diamond cubic silicon, point defect Fe_Si, net spin 3 μB at charge +1 and 4 μB at charge 0
functional: DD-r2SCAN
remark: the spin is unsure; such values missed their lab check
full width at half maximum of the emission band at 0 K for electron capture at charge +1: 0.09 eV

the gas-phase ion-pair formation e⁻ + GeF(OH)3 → Ge(OH)3⁺ + F⁻ + e⁻
functional: B2GP-PLYP-D3(BJ)//ωB97X-D3(BJ)
remark: not checked against measurements
thermodynamic threshold energy at 0 K: 9.77 eV

amorphous InGaZnO4 with 6.9 OH per nm², C atom (bonded to H, N and C; one of 2 alike) of intact adsorbed pyridine, coverage 0.86 per nm²
functional: HSE06 ΔSCF on r2SCAN+rVV10 geometries
remark: its lab check passed, but had no case like this; one small patch, and a learned potential made the glass; the surface is metastable, as it has a lower form; a bond of the surface opens
C 1s XPS binding energy referred to the vacuum level of the surface before adsorption and calibrated to a single measured peak: 291.11 eV

amorphous SiO2 with 4.1 OH per nm², reaction [C4H10O2Si]H* + MoO2Cl2 → [C4H10O2Si]MoO2Cl* + HCl at a full inhibitor layer of butyltrihydroxysilane (bound by Si(nBu)(OH)3 + H* → SiC4H11O2* + H2O; 2.8 per nm²), 1.45 nm² cell
functional: r2SCAN+rVV10
remark: one patch of a glass that a learned potential made; the slab has a lower form
reacting H-Cl distance at the transition state: 1.38 angstrom
reacting Mo-O distance at the transition state: 1.97 angstrom
reacting O-H distance at the transition state: 1.48 angstrom
reacting Mo-Cl distance at the transition state: 2.87 angstrom

SiH4 adsorbed on Si0.5Ge0.5(100)-(2×1), with one H on each dimer atom, coverage 0.82 per nm², intact
functional: ωB97M-V//r2SCAN+rVV10
remark: not checked against measurements; one random arrangement of the alloy
adsorption energy, defined as E(adsorbate/surface) − E(surface) − E(free adsorbate): -0.28 eV

surface reaction CH3C(O)CHCCH2* → CH3CCHCCH2* + O* on the Si-terminated PtSi(011) surface (axes b < a < c)
functional: rev-vdW-DF2
C–O distance in the transition state, breaking bond: 2.14 angstrom
magnitude of the imaginary frequency at the transition state in the rigid-slab approximation: 243 cm⁻¹
net Bader charge of the adsorbate at the transition state: -2.23 e
E_ZPE(TS) − E_ZPE(IS): -0.09 eV

polar orthorhombic (Pca21) Hf0.5Zr0.5O2 with Mg on 3.12% of the cation sites and compensating vacancies on 1.56% of the O sites, clamped to the polar phase's (111) plane at +2% biaxial strain, in its own lowest orientation, one quasi-random Zr16Hf15MgO63 cell
functional: r2SCAN+rVV10
V per cation: 34.28 Å3
mean biaxial stress (tension positive): 6.7 GPa

the gas-phase reaction HfF4(py) → HfF4 + pyridine, py: pyridine
functional: ωB97M(2)//PBE0-D3(BJ)
remark: not checked against measurements
bond dissociation enthalpy at 298 K: 111.8 kJ/mol